{"formula": "Σ33 [1-10](225) symmetric tilt boundary in RuAl (CsCl structure)", "xc": "RPBE", "remark": "not checked against measurements; a lower structure may exist", "work of separation [J/m²]": 3.74}
{"formula": "otherwise H-covered Si(110)", "case": "band of the antisymmetric stretch of H bonded to two Si (one mode per cell) at the reacting site after the step Si2H5* → SiH* + SiH4(g) (at two bonded surface atoms (Si-Si2H5 and Si-H)), 1.3 nm² cell", "xc": "rev-vdW-DF2", "remark": "not checked against measurements; the product may have lower forms", "infrared intensity (per cell, field normal to the surface) [km/mol]": 16}
{"formula": "gaseous TiCl(NMe2)", "case": "name: chloro(dimethylamido)titanium", "xc": "CCSD(T)//ωB97X-D3(BJ)", "remark": "not checked against measurements; spin-contaminated", "vertical electron affinity [eV]": 0.68}
{"formula": "the gas-phase reaction Al(CH2CHCH2)(N(CH3)2)2 → Al(N(CH3)2) + CH3N(CH3)CH2CHCH2", "xc": "PBE0-D3(BJ)", "remark": "the same calculation in ωB97M-V missed its lab check on main-group barriers; the saddle lies below the separated products", "activation enthalpy at 298 K (one step) [kJ/mol]": 161.7, "activation entropy at 298 K and 1 bar (one step) [J/(mol K)]": -35}
{"formula": "aqueous Si(GeH3)(OH)2-GeH3 + NH3 reaction (Si–Ge cleavage, SiGe cluster model)", "case": "3 additional explicit water molecules, 1 M etchant, associative mechanism", "xc": "ωB97M-V/C-PCM//B3LYP-D4", "remark": "this method missed its lab check; in ωB97M-V/SMD it lies below a neighboring minimum, so is no barrier from that side; the vibrations don't confirm a saddle", "Gibbs energy of the second transition state relative to the separated reactants (Si-Ge breaks, 25 °C) [kJ/mol]": 71.0}
{"formula": "4L MoS2 (AbA-CaC-BcB-CbC)", "case": "stacking listed bottom to top, anions in uppercase", "xc": "DFT-LDA", "remark": "not checked against measurements", "valence band maximum relative to the vacuum above [eV]": -5.373, "conduction band minimum relative to the vacuum above [eV]": -4.555}
{"formula": "zinc blende Al0.83Sc0.17N doped with 8.33% Lu on the cation sites", "case": "fully relaxed, single Al36Sc8Lu4N48 SQS", "xc": "DFT (PBEsol)", "remark": "the same calculation in HSE06 missed its lab check", "calculated band gap (counting any defect levels) [eV]": 2.87}
{"formula": "fcc Rh(111) / 1 atomic plane of rock-salt TiN(001) / fcc Rh(111) junction", "case": "stack listed bottom to top, 16:11:16 surface unit cells, maximum strain 1.6%, twist between close-packed rows of successive crystals 4° then 4°, leads twinned", "xc": "DFT (r2SCAN)", "remark": "an idealized interface", "interlayer spacing (between the TiN and the upper Rh) [Å]": 2.27, "shortest N-Rh distance (between the TiN and the upper Rh) [Å]": 2.20, "shortest Ti-Rh distance (between the TiN and the upper Rh) [Å]": 2.46}
{"formula": "α-cristobalite SiO2(101) slab bearing 4.9 single silanols (≡Si-OH) per square nanometer of surface", "case": "band of the wag of NH2 bonded to Hf (mixed with the Hf-N stretch of NH2 bonded to Hf; one mode per cell) at the reacting site after the step O-HfCl3* + NH3 → O-HfCl2(NH2)* + HCl (earlier: HfCl4 binds at O-H and loses Cl as HCl), in-plane cell area of 1.6 nm²", "xc": "r²SCAN+rVV10", "remark": "not checked against measurements; the product may have lower forms; less sure, as it couples to atoms that were held", "infrared intensity (per cell, field normal to the surface) [km/mol]": 32}
{"formula": "diffusion of the pair of substitutional Si and a vacancy on Ti sites along the Σ5 (210)[001] symmetric tilt grain boundary in rock-salt TiN", "xc": "DFT (r2SCAN)", "remark": "not checked against measurements; not relaxed in its magnetic state", "migration barrier (along [001]) [eV]": 3.00, "migration barrier in the easiest direction minus the bulk's [eV]": -0.70, "migration barrier in the easiest direction minus the bulk's, plus the segregation energy [eV]": -1.94}
{"formula": "orthorhombic WI2 (tungsten(II) iodide)", "sg": "Cmce", "xc": "r²SCAN+rVV10//rev-vdW-DF2", "remark": "not checked against measurements", "formation energy (from solid W and I₂ gas) [eV/atom]": -0.49}
{"formula": "gas-phase ion-pair production with cation rearrangement (e⁻ + MoH2Cl3 → MoH2Cl2⁺ + Cl⁻ + e⁻)", "xc": "B2GP-PLYP-D3(BJ)//ωB97X-D3(BJ)", "remark": "not checked against measurements; a ground state's spin is unsure", "thermochemical threshold energy at 0 K [eV]": 8.53}
{"formula": "intermediate of the gas-phase ligand exchange Mo(N(CH3)2)4 + SiH2Cl2 → Mo(N(CH3)2)3Cl + SiH2ClN(CH3)2", "case": "off-path singlet with both the original and the newly formed bonds", "xc": "ωB97X-D3(BJ)", "entropy at 298 K and 1 bar relative to the separated reactants [J/(mol K)]": -190.4, "total Hirshfeld charge on the first reactant's atoms [e]": 0.25}
{"formula": "rhombohedral ZnInGaO4 (IGZO)", "sg": "R3m", "case": "Gd-on-In substitution (Gd(In))", "xc": "DFT (r2SCAN)", "distance from the Gd atom to its nearest neighbour, O (charge 0) [Å]": 2.28, "displacement of the Gd atom from the lattice site (charge 0) [Å]": 0.19}
{"formula": "Mo(110), with half a layer of O in threefold hollows (2×1)", "case": "C atom (in C5MoO5; bonded to O and Mo, and to 3 Mo of the surface) of reacted Mo(CO)6 (split into C5MoO5 (on Mo and O) and CO (on Mo)), coverage 0.89 per nm²", "xc": "r²SCAN ΔSCF on r²SCAN+rVV10 geometries", "remark": "its lab check passed, but had no case like this; other products may be lower", "core-level C 1s binding energy (from the Fermi level, calibrated to one measured line) [eV]": 284.73}
{"formula": "pair of neutral Cr and Sr atoms in vacuum", "case": "collision: head-on, energy: CM frame, electronic state: lowest found", "xc": "scalar-relativistic Hartree-Fock", "remark": "not checked against measurements", "distance of closest approach (at 1000 eV) [Å]": 0.576, "distance of closest approach (at 3000 eV) [Å]": 0.3961}
{"formula": "beta-trisilicon tetranitride", "case": "N vacancy (V(N)), 3-fold Si-coordinated N site, mean distance 1.74 Å, total magnetic moment 1 μB for q = -2 and 0 μB for q = -3", "xc": "hybrid DFT (HSE06)", "transition level above valence band (-2/-3) [eV]": 5.39, "transition level below conduction band (-2/-3) [eV]": 0.38}
{"formula": "SF6 over hydroxylated h-La2O3(0001) (hexagonal, 10.0 OH per nm²)", "case": "coverage 0.83 per nm², reacted: split into SF4 (unbound) and 2 × F (on La), 2 S-F bonds opened", "xc": "RPBE-D3//r²SCAN+rVV10", "remark": "not checked against measurements; one of several forms of this termination; the surface is metastable, as it has a lower form; other products may be lower", "reactive adsorption energy from the gas (negative if exothermic) [eV]": -2.11}
{"formula": "amorphous In-Zn-O with In:Zn = 2:1", "case": "In atom (bonded to 5 O; to 6 O without the defect; 2.59 Å from the defect) at an O vacancy holding two H (charge +2; as one H on metal and a hydroxyl; the missing O was bonded to 4 In; nearest metals In at 2.1 Å, In at 2.2 Å, In at 2.7 Å, In at 3.1 Å and In at 3.5 Å)", "xc": "DFT (r2SCAN)", "remark": "not checked against measurements; a learned potential made the glass; without the cell's charged background, about 0.2 eV higher per unit of positive charge; with the core hole its sign may differ", "initial-state In 1s binding-energy shift (relative to its element's mean in the defect-free film) [eV]": 0.03, "initial-state In 1s binding-energy shift (relative to the same atom without the defect) [eV]": 0.43}
{"formula": "interstitial O2 in a-InGaZnO with In:Ga:Zn = 2:1:2", "case": "void-edge site that at charge 0 holds triplet O2 bound end-on to Zn, O–Zn = 2.36 Å, distal O not bonded to a metal", "xc": "DFT (r2SCAN)", "remark": "a learned potential made the glass; not checked against measurements, and a related check on crystals missed; one site in one model; in a larger cell the conduction band may take its electrons", "effective correlation energy U [eV]": 0.23}
{"formula": "ZnF4²⁻ (aq)", "case": "tetrahedral, S = 0", "xc": "ωB97M-V/SMD//B3LYP-D4 with no outer waters", "intrinsic atomic orbital charge on Zn [e]": 1.60, "mean intrinsic atomic orbital charge per F ligand [e]": -0.90}
{"formula": "diamond (carbon)", "case": "Be–H defect pair (Be(C)–H(i)), charge -1, Cs symmetry, local vibrational mode: the 2nd highest of 3", "xc": "DFT (r2SCAN)", "share of the mode's kinetic energy (on the defect's H)": 0.81, "share of the mode's kinetic energy (on a C 1.12 Å from the defect's H)": 0.13, "share of the mode's kinetic energy (on the defect's Be)": 0.05, "angle of the motion from a ⟨111⟩ direction (for the defect's H) [degrees]": 1}
{"formula": "hexagonal YMgPd", "sg": "P-62m", "case": "at the r2SCAN equilibrium geometry", "xc": "LAK", "product ρλ of resistivity and mean free path (constant mean free path, along a) [×10⁻¹⁶ Ω m²]": 25.7, "product ρλ of resistivity and mean free path (constant mean free path, along c) [×10⁻¹⁶ Ω m²]": 10.1, "product ρλ of resistivity and mean free path (constant mean free path, from the conductivity's mean over directions) [×10⁻¹⁶ Ω m²]": 17.0}
{"formula": "wurtzite zinc monoxide", "case": "vacancy–H defect pair (V(Zn)–H(i)), charge 0, spin 1/2, about C1 symmetry, nucleus: Zn with 4 O at 1.93 to 2.01 Å, 2.01 Å from the atom with the most spin", "xc": "DD-PBE0 on HSE06 geometries", "remark": "the isotropic part lacks core polarization", "isotropic ⁶⁷Zn hyperfine coupling a [MHz]": -18.6, "axial ⁶⁷Zn hyperfine coupling b (A∥ = a + 2b) [MHz]": 2.43}